Calculated properties

* Mn2SSe2, freestanding sheet, double layer, interlayer rotation 180°, Se at the S top site: DFT-LDA density of states within about 0.2 eV of the Fermi energy 0.826 states/eV per atom, spin polarisation near the Fermi level 13.61 %, largest local spin magnetic moment μ_spin 3.000 Bohr magnetons, interlayer binding energy of the bilayer 0.342 J m⁻²
* GaNi3Te2, freestanding sheet, double layer, interlayer rotation 180°, Te at the Ni top site: HISS density of states within about 0.2 eV of the Fermi energy 0.373 states/eV per atom